Calculated properties

Task: estimate the mTASK result for NiRh2Lu (space group P4/mmm).
Answer: near-Fermi-level density of states (DOS, window half-width ≈ 0.2 eV) 1.026 states/eV per atom and average vF 3.556 10⁵ m/s